ordered Ga₀.₂Al₀.₈As [Imm2, #44], (100) surface plane, 4.0 Å thin film
functional: PBEsol
EA: 3.7 eV